1. 2×1-reconstructed clean Si(001) surface at +3.0% biaxial in-plane strain, reaction PH3(g) → PH2* + H* (dissociative adsorption) at the two atoms of one dimer (bare Si and bare Si), in-plane supercell area 2.51 nm²: transition-state theory on rev-vdW-DF2//r2SCAN+rVV10 (remark: r2SCAN+rVV10 missed its lab check on barriers) decadic logarithm of the rate per available site in 1/s, from the gas phase over the barrier, at 1 Torr and 800 °C 4.5, decadic logarithm of the rate per available site in 1/s, from the gas phase over the barrier, at 1 Torr and 1000 °C 4.3, log k (base 10, s⁻¹) referenced to the adsorbed state, T = 400 °C 8.5, log k (base 10, s⁻¹) referenced to the adsorbed state, T = 600 °C 9.4, log k (base 10, s⁻¹) referenced to the adsorbed state, T = 800 °C 10.0, log k (base 10, s⁻¹) referenced to the adsorbed state, T = 1000 °C 10.4